DFT results

According to DFT (LDA), Co2FeSi [Fm-3m] (remark: doubtful) has a N(E) within ~0.2 eV of E$_{F}$ of 1.256 states/eV per atom.